Simulation summary

Compound  System  Functional  Remark  Fraction of sites with stable charge state -1 [%]  Fraction of sites with stable charge state +1 [%]
V_OH defect (one H inside an O vacancy) in a-In-W-Zn-O with In:W:Zn = 3:1:2  12 sampled electron trap sites, E_F at the CBM  DD-PBE0  a learned potential made the glass; not checked against measurements; single trapped electrons weren't searched, and may be lower in hybrids  83  17
interstitial H in amorphous In-Ga-Mg oxide (In:Ga:Mg = 1:1:1)  18 sampled sites that can trap electrons, Fermi level at the conduction band minimum  HISS  a learned potential made the glass; not checked against measurements  56  44